First-principles data

| Compound | Functional | Reaction enthalpy at 298 K [kJ/mol] | Gibbs energy of reaction at 100 °C and 1 bar [kJ/mol] | Gibbs energy of reaction at 200 °C and 1 bar [kJ/mol] | Gibbs energy of reaction at 300 °C and 1 bar [kJ/mol] | Gibbs energy of reaction at 400 °C and 1 bar [kJ/mol] |
|---|---|---|---|---|---|---|
| the gas-phase protolysis SiBr4 + HI → SiBr3I + HBr | ωB97M-V//ωB97X-D3(BJ) | 12.7 | 8.8 | 7.9 | 7.1 | 6.3 |